DFT results

CaNiH3 (Pm-3m) was studied in r2SCAN, where its Raman efficiency of the most intense line above 50 cm⁻¹ equals 0.0 10⁻⁹ per cm and steradian, its total Raman dS/dΩ (non-LO modes with ω > 50 cm⁻¹) equals 0.0 10⁻⁹ per cm and steradian and its maximum zone-center phonon frequency without the nonanalytic correction equals 1179 1/cm.